First-principles data

compound & space group & case & functional & remark & result \\
\hline
wurtzite-kesterite Ag$_2$S$_4$SiZn & - & -1.5% uniaxial strain along [010] & HSE06 & - & electron effective mass m* 0.23 mₑ \\
AuC$_{12}$Cl$_8$N$_5$O$_3$ & C2 & - & r2SCAN+D3(BJ) & doubtful & electron effective mass m* 5.91 mₑ \\
HPRb & P1 & - & BEEF-vdW & - & cell volume per atom 30.4 Å³ per atom \\
S$_8$SnTi$_2$Zr & C2/m & +1.5% shear strain between [010] and [001] & GFN1-xTB (tight binding) & - & density of states within about 0.4 eV of the Fermi energy 0.497 states/eV per atom; elastic strain energy 0.210 meV per atom; shear stress component 0.205 GPa \\